First-principles data

Calculations on orthorhombic Cr5Co3 (Cmmm) with DFT (PBEsol) yield a net magnetic moment μ of 0.2 μ_B/atom.

Calculations on orthorhombic ordered MgS0.2Se0.8 (Immm) with optB88-vdW yield a theoretical band gap Eg of 1.9 eV.